First-principles data

| formula | symmetry | method | remark | mixing energy relative to Nb₂O₅ and V₂O₅ in the C2/m structure [meV/atom] |
|---|---|---|---|---|
| NbVO₅ | P1̄, triclinic | HSE | doubtful: the cell and its end members may not have kept one structure | 35.79 |
| NbV3O10 | P1 | LC-ωPBE | doubtful: it includes the strain energy of another functional's geometry | 37.21 |
| Nb3VO10 | P1 | r²SCAN | doubtful: the cell and its end members may not have kept one structure | 18.40 |